Simulation summary

bare (111) face of copper, reaction Ru(tmm)(CO)3 → Ru(CO)3* + tmm* (Ru(tmm)(CO)3 = tricarbonyl(trimethylenemethane)ruthenium) at a full inhibitor layer of 1-hexyne (bound by BuCCH → C6H9* + ½ H2; 6.1 per nm²), cell footprint 1.48 nm²
functional: optB88-vdW//r²SCAN+rVV10
remark: not checked against measurements; from a constrained structure, not a true saddle; the inhibitors move aside, over an unknown barrier
apparent barrier (transition state vs. separated reactants): 4.22 eV
activation energy from the adsorbed state: 4.60 eV
transition-state destabilization by the inhibitor (positive if raised), inhibited minus uninhibited surface at their respective best sites: 4.32 eV

formation of NH₂NH* and HCl* from N₂H₄* and Cl* on the nitrogen-terminated (10-11) facet of ε-TaN
functional: harmonic transition-state theory on r²SCAN+rVV10//rev-vdW-DF2
remark: the same calculation in rev-vdW-DF2 missed its lab check on barriers; probably too high; only an estimate, as no saddle converged; a reactant or product has no intact minimum
log10(kf/s⁻¹) at 200 °C, per site at unit coverages: -5.0
log10(kf/s⁻¹) at 300 °C, per site at unit coverages: -1.4
log10(kf/s⁻¹) at 400 °C, per site at unit coverages: 1.1

amorphous multicomponent oxide with In, Ga and Zn cations in a mole ratio of 2:1:2, O atom (bonded to 2 In and 1 Zn; 3.09 Å from the defect) at an O vacancy (charge 0; the missing O was bonded to 1 In and 3 Zn; nearest metals Zn at 1.5 Å, Zn at 1.6 Å, In at 2.0 Å, Zn at 3.1 Å and Ga at 3.6 Å)
functional: HSE06 on r²SCAN geometries
remark: such values missed their lab check; a learned potential made the glass
¹⁷O C_Q: 5.45 MHz

HfO₂ (polar orthorhombic, No. 29) doped with La and Ta on 3.12% and 3.12% of the cation sites respectively, zero external stress, single Hf₃₀LaTaO₆₄ SQS cell, concerted ferroelectric switching via tetragonal geometry
functional: DFT (r2SCAN)
remark: not checked against measurements
polarization reversal barrier: 75.1 meV per formula unit
energy offset of the reversed-polarization state from the starting state, without dopant migration: -3.6 meV per formula unit
switched charge density along c divided by two (Ps): 51.0 μC/cm²